DFT results

We ran DFT-PBEsol on simple cubic Si (ε_biax = +2.25% in the (001) plane) (remark: doubtful: the k-mesh, or the interpolation on it, may be too coarse) and found that its calculated density is 2.812 g/cm3, its ⟨d_NN⟩ is 2.504 Å, its minimum first-shell distance around Si is 2.504 Å and its out-of-plane strain normal to (001) is -0.543 %. As measured, unstrained Si (Fd-3m) has a density of 2.3 g/cm³ (298 K, rounded value).
We ran DFT-r2SCAN on Rb2Sb2OSe3 [P1] and found that its calculated density is 4.042 g/cm3, its ⟨d_NN⟩ is 2.496 Å, its lattice parameter a is 6.421 Å, its cell length b is 6.817 Å, its unit-cell edge length c is 6.927 Å and its mean distance between the O site and its first-shell neighbors is 1.987 Å.
When CoPt [P-3m1] is calculated with DFT-r2SCAN, the calculated density is 15.69 g/cm3, the ⟨d_NN⟩ is 2.527 Å, the lattice parameter a is 2.683 Å, the unit-cell edge length c is 8.626 Å and the avg. NN distance at the Pt site (12 neighbors) is 2.737 Å. In experiments on CoPt (P4/mmm), the density is 15.5 g/cm³ (permanent magnet grade).
We ran DFT-r2SCAN on TaHf5O12 [C2/m] and found that its calculated density is 9.479 g/cm3, its ⟨d_NN⟩ is 2.058 Å, its lattice parameter a is 9.313 Å, its cell length b is 6.833 Å, its unit-cell edge length c is 7.498 Å and its interaxial angle β in the conventional cell is 111.7 degrees.
We ran DFT-r2SCAN on Ag7Au2 [I4/mmm] and found that its calculated density is 12.22 g/cm3, its ⟨d_NN⟩ is 2.883 Å, its lattice parameter a is 2.883 Å, its unit-cell edge length c is 37.57 Å and its avg. NN distance at the Au site (12 neighbors) is 2.911 Å.
When NaIBr6 [P-1] is calculated with DFT-r2SCAN, the calculated density is 3.268 g/cm3, the ⟨d_NN⟩ is 2.650 Å, the lattice parameter a is 4.306 Å, the cell length b is 7.704 Å, the unit-cell edge length c is 9.830 Å and the avg. NN distance at the Na site (6 neighbors) is 3.000 Å.
We ran DFT-PBEsol on Fe2Co2Sn [R-3m] and found that its calculated density is 9.269 g/cm3, its ⟨d_NN⟩ is 2.472 Å, its lattice parameter a is 4.094 Å, its unit-cell edge length c is 12.89 Å and its avg. NN distance at the Sn site (14 neighbors) is 2.706 Å.
We ran DFT-r2SCAN on Ag5SbO4Te [P4/nmm] and found that its calculated density is 7.147 g/cm3, its ⟨d_NN⟩ is 2.184 Å, its lattice parameter a is 7.349 Å, its unit-cell edge length c is 7.338 Å and its avg. NN distance at the Te site (4 neighbors) is 2.679 Å.